tantalum hemicarbide (P-3m1, no. 164), Os atom occupying a C lattice site (Os_C), element-rich limits at μi = μi(pure element) or where a vacancy formation energy reaches zero, other compounds neglected by r²SCAN (remark: not checked against measurements) → solution energy of Os under Ta-rich conditions, relative to bulk Os 5.63 eV, solution energy of Os under C-rich conditions, relative to bulk Os 7.82 eV
niobium disilicide (P6₂22, no. 180), Au atom occupying a Si lattice site (Au_Si), element-rich limits at μi = μi(pure element) or where a vacancy formation energy reaches zero, other compounds neglected by r²SCAN (remark: not checked against measurements) → solution energy of Au under Nb-rich conditions, relative to bulk Au 0.95 eV, solution energy of Au under Si-rich conditions, relative to bulk Au 1.75 eV
rhodium silicide (Pnma, no. 62), vanadium atom occupying a Rh lattice site by RPBE on r²SCAN geometries (remark: not checked against measurements) → solution energy of V relative to bulk V and bulk Rh 1.42 eV
platinum dialuminide (Fm-3m, no. 225), Rh atom occupying an Al lattice site (Rh_Al), element-rich limits at μi = μi(pure element) or where a vacancy formation energy reaches zero, other compounds neglected by PBEsol on r²SCAN geometries (remark: not checked against measurements) → solution energy of Rh under Pt-rich conditions, relative to bulk Rh 0.07 eV, solution energy of Rh under Al-rich conditions, relative to bulk Rh 1.37 eV
titanium diboride (P6/mmm, no. 191), Pt in an interstitial position (Ptᵢ) by RPBE on r²SCAN geometries (remark: not checked against measurements; may not be converged with the cell's size; it pushes an atom of B off its site) → solution energy of Pt relative to bulk Pt 9.31 eV
TiN (Fm-3m), Be on N's site by r²SCAN (remark: not checked against measurements) → heat of solution of beryllium (references: bulk Be, N₂) 5.21 eV
pentatitanium trisilicide (P6₃/mcm, no. 193), vanadium atom occupying a Si lattice site by PBEsol on r²SCAN geometries (remark: not checked against measurements) → solution energy of V relative to bulk V and bulk Si 3.15 eV
copper (Fm-3m, no. 225), substitutional Ca (Ca_Cu) by optB86b-vdW on r²SCAN geometries (remark: not checked against measurements) → solution energy of Ca relative to bulk Ca 1.02 eV
additional potassium atom in the amorphous HfSiO₄ matrix, net charge +1, Fermi energy at midgap, cell average over ground-state sites by r²SCAN+rVV10 on r²SCAN geometries (remark: not checked against measurements; a learned potential made the glass; the glass settled further in some cells) → solution energy referenced to bulk K -3.29 eV, solution energy relative to a free K atom -4.21 eV
palladium silicide (P-62m, no. 189), Re atom occupying a Pd lattice site (Re_Pd), most stable of the symmetry-inequivalent sites, chemical-potential limits from the pure elements or the onset of spontaneous vacancies, other compounds neglected by r²SCAN (remark: not checked against measurements) → solution energy of Re under Pd-rich conditions, relative to bulk Re 2.22 eV, solution energy of Re under Si-rich conditions, relative to bulk Re 1.18 eV
molybdenum mononitride (Pnma, no. 62), P in an interstitial position (Pᵢ), most stable configuration, P chemical potential from PH₃ (reactant) and H₂ (product) by PBEsol on rescaled r²SCAN geometries (remark: not checked against measurements; the defect's cell may have distorted, which slightly raises its energy; the small cell strains the interstitial, raising its energy) → solution energy without ZPE correction 4.55 eV, ZPE-corrected solution energy (ZPE from r2SCAN) 4.40 eV
ruthenium monosilicide (Pm-3m, no. 221), In atom occupying a Si lattice site (In_Si), element-rich limits at μi = μi(pure element) or where a vacancy formation energy reaches zero, other compounds neglected by PBEsol on r²SCAN geometries (remark: not checked against measurements) → solution energy of In under Ru-rich conditions, relative to bulk In 1.26 eV, solution energy of In under Si-rich conditions, relative to bulk In 2.18 eV